Simulation summary

Formula, Case, Functional, Remark, Result
amorphous form of Ga2O3, "Ga atom (bonded to 6 O; 3.46 Å from the defect) at an O vacancy holding one H (charge +1; as H on metal; the missing O was bonded to 3 Ga; nearest metals Ga at 1.9 Å, Ga at 1.9 Å, Ga at 2.2 Å, Ga at 3.2 Å and Ga at 3.4 Å)", LAK on r2SCAN geometries, such values missed their lab check; a learned potential made the glass, ⁷¹Ga quadrupole coupling constant (C_Q) -16.0 MHz
"amorphous mixed oxide of indium, gallium and zinc in the atomic proportions 1:2:1", "Ga atom (bonded to 4 O; 3.61 Å from the defect) at an O vacancy holding one H (charge +1; as H on metal; the missing O was bonded to 1 In and 2 Ga; nearest metals Ga at 1.8 Å, Ga at 2.2 Å, In at 3.3 Å, In at 3.4 Å and Ga at 3.5 Å)", LAK on r2SCAN geometries, such values missed their lab check; a learned potential made the glass, ⁷¹Ga quadrupole coupling constant (C_Q) 16.3 MHz
amorphous GaZnO_x (Ga/Zn = 5/1), "Ga atom (bonded to 5 O at 1.83 to 2.10 Å), quenched sample no. 8, free of defects", HSE06 on r2SCAN geometries, "such values missed their lab check; a learned potential made the glass; the sign means little, as η is near 1", ⁷¹Ga quadrupole coupling constant (C_Q) 24.7 MHz
amorphous In-Ga-Zn oxide (In:Ga:Zn = 1:4:1), "Ga atom (bonded to 4 O; 2.29 Å from the defect) at interstitial H (charge +1; as a hydroxyl; nearest metals Ga at 2.3 Å, Ga at 2.4 Å, Zn at 2.5 Å, Zn at 2.6 Å and Ga at 3.1 Å)", r2SCAN, "such values missed their lab check; a learned potential made the glass; the sign means little, as η is near 1", ⁷¹Ga quadrupole coupling constant (C_Q) 10.9 MHz; asymmetry parameter η of the electric field gradient tensor 0.98
"amorphous mixed oxide of indium, gallium and zinc in the atomic proportions 2:3:1", "Ga atom (with a share of the trapped electrons; neighbours O at 1.87, 1.90 and 1.94 Å; nearest metal Ga at 2.44 Å; 1.76 Å from the defect) at an O vacancy (charge 0; the missing O was bonded to 1 In and 2 Ga; nearest metals Ga at 1.7 Å, Ga at 1.8 Å, In at 2.6 Å, In at 3.2 Å and Zn at 3.5 Å)", LAK on r2SCAN geometries, such values missed their lab check; a learned potential made the glass, ⁷¹Ga quadrupole coupling constant (C_Q) -24.9 MHz; asymmetry parameter η of the electric field gradient tensor 0.76
"amorphous mixed oxide of indium, gallium and zinc in the atomic proportions 1:1:2", "Ga atom (neighbours O at 1.86, 1.86, 1.86 and 1.97 Å; nearest metal Ga at 2.83 Å; 3.33 Å from the defect) at an O vacancy (charge +2; the missing O was bonded to 1 Ga and 3 Zn; nearest metals Zn at 1.7 Å, Zn at 2.4 Å, Ga at 2.4 Å, Zn at 3.0 Å and Ga at 3.3 Å)", r2SCAN, such values missed their lab check; a learned potential made the glass; includes a lasting rearrangement of the glass, ⁷¹Ga quadrupole coupling constant (C_Q) 37.6 MHz; asymmetry parameter η of the electric field gradient tensor 0.39
amorphous InGaO_x (In/Ga = 1/5), "Ga atom (bonded to 4 O; 3.84 Å from the defect) at an O vacancy (charge 0; the missing O was bonded to 2 In and 2 Ga; nearest metals Ga at 1.0 Å, Ga at 2.2 Å, In at 2.2 Å, In at 2.8 Å and Ga at 3.2 Å)", r2SCAN, "such values missed their lab check; a learned potential made the glass; the sign means little, as η is near 1", ⁷¹Ga quadrupole coupling constant (C_Q) 21.2 MHz; asymmetry parameter η of the electric field gradient tensor 0.93
amorphous Ga-Zn oxide (Ga:Zn = 2:1), "Ga atom (bonded to 4 O; 3.74 Å from the defect) at interstitial H (charge +1; as a hydroxyl; nearest metals Zn at 2.4 Å, Zn at 2.5 Å, Ga at 2.6 Å, Zn at 2.7 Å and Ga at 3.0 Å)", HSE06 on r2SCAN geometries, such values missed their lab check; a learned potential made the glass; includes a lasting rearrangement of the glass, ⁷¹Ga quadrupole coupling constant (C_Q) 16.1 MHz
amorphous InGaO_x (In/Ga = 1/2), "Ga atom (bonded to 4 O; 3.87 Å from the defect) at interstitial H (charge -1; as H on metal; nearest metals Ga at 1.6 Å, Ga at 2.0 Å, Ga at 2.9 Å, Ga at 3.0 Å and In at 3.1 Å)", HSE06 on r2SCAN geometries, such values missed their lab check; a learned potential made the glass; usually not the lowest form at this charge, ⁷¹Ga quadrupole coupling constant (C_Q) -4.5 MHz
amorphous Ga-Zn oxide (Ga:Zn = 1:1), "Ga atom (bonded to 4 O; 3.85 Å from the defect) (the higher in coupling of 2 such) at an O vacancy holding two H (charge +2; as one H on metal and a hydroxyl; the missing O was bonded to 2 Ga and 1 Zn; nearest metals Zn at 1.7 Å, Ga at 1.8 Å, Ga at 3.0 Å, Ga at 3.1 Å and Ga at 3.6 Å)", HSE06 on r2SCAN geometries, such values missed their lab check; a learned potential made the glass; includes a lasting rearrangement of the glass, ⁷¹Ga quadrupole coupling constant (C_Q) 11.0 MHz
amorphous InGaO_x (In/Ga = 2/1), "Ga atom (neighbours O at 1.90, 1.91, 1.97 and 2.02 Å; H at 1.72 Å; nearest metal Ga at 3.11 Å; 1.72 Å from the defect) at an O vacancy with one H 4.4 Å away (charge +1; as H on metal; the missing O was bonded to 1 In and 2 Ga; the metals nearest to the vacant site are Ga at 2.1 Å, Ga at 2.5 Å, In at 2.7 Å, In at 3.1 Å and Ga at 3.2 Å)", r2SCAN, such values missed their lab check; a learned potential made the glass, ⁷¹Ga quadrupole coupling constant (C_Q) 13.4 MHz; asymmetry parameter η of the electric field gradient tensor 0.15
amorphous GaZnO_x (Ga/Zn = 1/2), "Ga atom (bonded to 4 O; 3.70 Å from the defect) at an O vacancy with one H 2.4 Å away (charge -1; as H on metal; the missing O was bonded to 1 Ga and 3 Zn; the metals nearest to the vacant site are Zn at 1.6 Å, Ga at 1.8 Å, Zn at 2.0 Å, Zn at 2.5 Å and Zn at 3.5 Å)", LAK on r2SCAN geometries, "such values missed their lab check; a learned potential made the glass; metals trap two of the electrons, and in HSE06 such forms are almost never as stable as charge +1", ⁷¹Ga quadrupole coupling constant (C_Q) -20.2 MHz
amorphous form of InGaZnO4, "Ga atom (bonded to 5 O; 3.47 Å from the defect) at interstitial H (charge -1; as H on metal; nearest metals Zn at 1.6 Å, In at 1.9 Å, Zn at 2.5 Å, Ga at 3.5 Å and Ga at 3.5 Å)", LAK on r2SCAN geometries, such values missed their lab check; a learned potential made the glass; usually not the lowest form at this charge, ⁷¹Ga quadrupole coupling constant (C_Q) 19.3 MHz
amorphous In-Ga-Zn oxide (In:Ga:Zn = 2:1:2), "Ga atom (bonded to 4 O; 3.05 Å from the defect) at an O vacancy holding two H (charge 0; as two H on metals; the missing O was bonded to 2 In and 1 Zn; nearest metals Zn at 2.0 Å, In at 2.1 Å, Zn at 2.9 Å, In at 3.1 Å and Zn at 3.4 Å)", HSE06 on r2SCAN geometries, such values missed their lab check; a learned potential made the glass; includes a lasting rearrangement of the glass, ⁷¹Ga quadrupole coupling constant (C_Q) 11.8 MHz
amorphous InGaO_x (In/Ga = 3/1), "Ga atom (bonded to 5 O at 1.87 to 2.07 Å), quenched sample no. 5, free of defects", r2SCAN, such values missed their lab check; a learned potential made the glass, ⁷¹Ga quadrupole coupling constant (C_Q) -24.6 MHz; asymmetry parameter η of the electric field gradient tensor 0.67
amorphous In-Ga-Zn oxide (In:Ga:Zn = 3:2:1), "Ga atom (bonded to 4 O; 3.36 Å from the defect) at an O vacancy holding one H (charge -1; as H on metal; the missing O was bonded to 2 In and 1 Ga; nearest metals Ga at 1.7 Å, In at 1.8 Å, In at 2.2 Å, Ga at 3.1 Å and Ga at 3.4 Å)", LAK on r2SCAN geometries, "such values missed their lab check; a learned potential made the glass; it may ionize in a larger cell; metals trap two of the electrons, and in HSE06 such forms are almost never as stable as charge +1", ⁷¹Ga quadrupole coupling constant (C_Q) 20.4 MHz